Computed values

SbGaSe2Te [R3m], under 2 GPa pressure | r2SCAN+D3(BJ) (remark: doubtful: the average over energy may be far from the value at the Fermi level itself, and can even change the other way) | density of states within about 0.2 eV of the Fermi level: 0.240 states/eV per atom
NiCu [Pm-3m] | PBEsol+SOC | density of states within about 0.2 eV of the Fermi level: 1.652 states/eV per atom | largest spin moment on one atom: 0.158 μB | largest orbital moment on one atom, in size: 0.022 μB
MgHfTe2 [P6_3/mmc] | HSE06 | density of states within about 0.2 eV of the Fermi level: 0.040 states/eV per atom
SrAu2Zn2 [P4/nmm] | HSE06 | density of states within about 0.2 eV of the Fermi level: 0.395 states/eV per atom
MoCr7 [I4/mmm], under 6 GPa pressure | PBEsol | density of states within about 0.2 eV of the Fermi level: 0.713 states/eV per atom | shear modulus (Hill average): 134.0 GPa | Young's modulus (Hill average): 350.4 GPa | elastic constant C11: 465.9 GPa | elastic constant C12: 256.8 GPa | elastic constant C13: 183.1 GPa
ZrGeW2Si2 [Amm2] | r2SCAN | density of states within about 0.2 eV of the Fermi level: 0.421 states/eV per atom
LaZrN2 [P4/mmm] | HSE12 | density of states within about 0.2 eV of the Fermi level: 0.195 states/eV per atom | mean Fermi velocity: 10.17 10⁵ m/s
TiBi [Pm-3m] | LDA | density of states within about 0.2 eV of the Fermi level: 1.317 states/eV per atom | mean Fermi velocity: 3.278 10⁵ m/s
V2TiSi2C5 [P3m1], biaxially strained by +1% in the (0001) plane, cell otherwise fixed | LDA (remark: doubtful: the average over energy may be far from the value at the Fermi level itself, and can even change the other way) | density of states within about 0.2 eV of the Fermi level: 0.497 states/eV per atom
MnFe3Te4 [P-42m] | rev-vdW-DF2+SOC | density of states within about 0.2 eV of the Fermi level: 1.196 states/eV per atom | largest spin moment on one atom: 2.842 μB | largest orbital moment on one atom, in size: 0.187 μB
Lu2NiAl4Si2 [I4/mmm] | HSE06 | density of states within about 0.2 eV of the Fermi level: 0.262 states/eV per atom
Cu6GaSb [Pmm2] | PBEsol | density of states within about 0.2 eV of the Fermi level: 0.269 states/eV per atom | shear modulus (Hill average): 47.10 GPa | Young's modulus (Hill average): 126.5 GPa | Poisson's ratio (Hill average): 0.343 | longitudinal speed of sound in a polycrystal: 4.659 km/s | transverse speed of sound in a polycrystal: 2.280 km/s